Q: What does r2SCAN+U give for BaAgPuO5 [C2/c]?
A: The ΔEf is -2.21 eV/atom.

Task: estimate the r2SCAN result for Mg3H5F [P2/m].
Answer: ΔEf -0.85 eV/atom

Task: estimate the r2SCAN result for ThOsH6 [R-3m].
Answer: ΔEf -0.47 eV/atom

Task: estimate the r2SCAN result for CuIrS2 [P21/m].
Answer: ΔEf -0.38 eV/atom

Task: estimate the r2SCAN+rVV10 result for La4AsP2Se [P2/m].
Answer: ΔEf -2.00 eV/atom

Q: What does r2SCAN give for LaMgAg2Al [I-4m2]?
A: The ΔEf is -0.28 eV/atom.

Q: What does r2SCAN give for ZnPtO3 [R-3]?
A: The ΔEf is -1.01 eV/atom.

Q: What does r2SCAN+rVV10 give for C10H28N32O8 [P-1]?
A: The ΔEf is -0.16 eV/atom.